We ran r²SCAN on LaSc4Si4 [P2_12_12_1, No. 19] and found that its average La Bader charge is 1.31 e, its average Sc Bader charge is 1.47 e and its average Si Bader charge is -1.80 e.